First-principles data

## bare Ru(0001), C atom (in C2H3O; bonded to O and C, and to Ru of the surface) of reacted MeCHO (split into C2H3O (on Ru) and H (on Ru)), coverage 0.99 per nm²
RPBE ΔSCF on r2SCAN+rVV10 geometries results
remark: other products may be lower
Fermi-referenced C 1s XPS binding energy calibrated to a single measured peak: 285.14 eV

## Mo(110)-(2×1) with 0.5 ML of O in threefold hollow sites, C atom (bonded to H, 2 C and Ru; one of 5 alike) of intact adsorbed RuCpEt(CO)2, 0.89 nm⁻² coverage
RPBE ΔSCF on r2SCAN+rVV10 geometries results
remark: its lab check passed, but had no case like this
Fermi-referenced C 1s XPS binding energy calibrated to a single measured peak: 284.57 eV

## CH3-terminated amorphous SiO2 (4.1 Si-CH3 nm⁻²), C atom (in C7H6O; bonded to 3 C) of reacted benzaldehyde (turned into C8H9O (with CH3 from the slab, on Si)), 0.69 nm⁻² coverage
PBEsol ΔSCF on r2SCAN+rVV10 geometries results
remark: its lab check passed, but had no case like this; one small patch, and a learned potential made the glass; other products may be lower
BE(C 1s) relative to E_vac of the surface prior to adsorption (single-line experimental calibration): 289.28 eV

## amorphous HfO2 with 6.7 OH per nm², C atom (in C8H25N4Sn; bonded to 3 H and N; one of 8 alike) of reacted Sn(NMe2)4 (turned into C8H25N4Sn (with H from the slab, on Hf and O)), coverage 0.84 per nm²
PBEsol ΔSCF on r2SCAN+rVV10 geometries results
remark: its lab check passed, but had no case like this; one small patch, and a learned potential made the glass; other products may be lower
BE(C 1s) relative to E_vac of the surface prior to adsorption (single-line experimental calibration): 290.32 eV

## clean Si-Co-Si trilayer-terminated CoSi2(111), C atom (bonded to 2 H, C and S) of intact adsorbed BuSH, 0.91 nm⁻² coverage
RPBE ΔSCF on r2SCAN+rVV10 geometries results
remark: its lab check passed, but had no case like this
Fermi-referenced C 1s XPS binding energy calibrated to a single measured peak: 284.73 eV

## H-terminated Si(100)-(2×1) (one H per dimer atom), C atom (in C3H7O; bonded to 3 H and C; one of 2 alike) of reacted acetone (turned into C3H7O (with H from the slab, on Si)), 0.85 nm⁻² coverage
HSE06 ΔSCF on r2SCAN+rVV10 geometries results
remark: other products may be lower
BE(C 1s) relative to E_vac of the surface prior to adsorption (single-line experimental calibration): 289.47 eV

## bare non-crystalline InGaZnO4, C atom (in C4H10In; bonded to 2 H, C and In; one of 2 alike) of reacted InEt3 (split into C4H10In (on O) and C2H5 (on In)), 0.86 nm⁻² coverage
HSE06 ΔSCF on r2SCAN+rVV10 geometries results
remark: its lab check passed, but had no case like this; one small patch, and a learned potential made the glass; other products may be lower
BE(C 1s) relative to E_vac of the surface prior to adsorption (single-line experimental calibration): 289.74 eV

## clean TiN(100), C atom (bonded to 3 H and C) of intact adsorbed HexSH, 0.86 nm⁻² coverage
RPBE ΔSCF on r2SCAN+rVV10 geometries results
remark: its lab check passed, but had no case like this; the hole is probably overscreened in this small cell
Fermi-referenced C 1s XPS binding energy calibrated to a single measured peak: 286.09 eV

## p(2×2)-O/Ir(111) (0.25 ML, fcc hollow), C atom (bonded to 2 F, and to Ir of the surface) of intact adsorbed CF2, 0.98 nm⁻² coverage
PBEsol ΔSCF on r2SCAN+rVV10 geometries results
remark: its lab check passed, but had no case like this; at best metastable, as a reacted form is lower
Fermi-referenced C 1s XPS binding energy calibrated to a single measured peak: 287.71 eV

## β-Si3N4(0001) with 6.0 NH2 and 6.0 NH per nm², C atom (in C4H11NSi; bonded to 3 H and C; one of 2 alike) of the adsorbed product of the step N-SiH2(NEt2)* + H → N-SiH2(NEtCHMe)* + H2 (earlier: SiH2(NEt2)2 binds at N-H and loses NEt2 as HNEt2), coverage 0.67 per nm²
PBEsol ΔSCF on r2SCAN+rVV10 geometries results
remark: its lab check passed, but had no case like this; the product may have lower forms
BE(C 1s) relative to E_vac of the surface prior to adsorption (single-line experimental calibration): 289.33 eV

## clean Rh(111) surface, C atom (in C2H5; bonded to 3 H and C) of the adsorbed product of the step ZnEt2 → ZnEt* + Et*, 1.01 nm⁻² coverage
PBEsol ΔSCF on r2SCAN+rVV10 geometries results
remark: its lab check passed, but had no case like this; the product may have lower forms
Fermi-referenced C 1s XPS binding energy calibrated to a single measured peak: 283.69 eV

## hydroxylated α-Al2O3(0001) slab carrying 15.3 bridging OH groups per square nanometer of surface, C atom (in a molecule with no bond to the surface; bonded to 3 H and C) of intact adsorbed acetic acid, 0.73 nm⁻² coverage
HSE06 ΔSCF on r2SCAN+rVV10 geometries results
BE(C 1s) relative to E_vac of the surface prior to adsorption (single-line experimental calibration): 290.45 eV

## NH2/H-terminated AlN(10-10) (one NH2 on each top-layer Al, one H on each top-layer N), C atom (in C4H10AlO; bonded to 3 H and C; one of 2 alike) of the adsorbed product of the step N-H* + AlMe2(OiPr) → N-AlMe(OiPr)* + CH4, 1.08 nm⁻² coverage
PBEsol ΔSCF on r2SCAN+rVV10 geometries results
remark: its lab check passed, but had no case like this; the product may have lower forms
BE(C 1s) relative to E_vac of the surface prior to adsorption (single-line experimental calibration): 289.21 eV

## 4H-SiC(0001) with each outermost Si capped by one OH, C atom (in C3H9Si; bonded to 3 H and Si; one of 3 alike) of the adsorbed product of the step O-H* + SiMe3(NMe2) → O-SiMe3* + HNMe2, 1.02 nm⁻² coverage
PBEsol ΔSCF on r2SCAN+rVV10 geometries results
remark: its lab check passed, but had no case like this; an idealized termination; the product may have lower forms
BE(C 1s) relative to E_vac of the surface prior to adsorption (single-line experimental calibration): 288.96 eV
XPS chemical shift of C 1s from the substrate component: 1.09 eV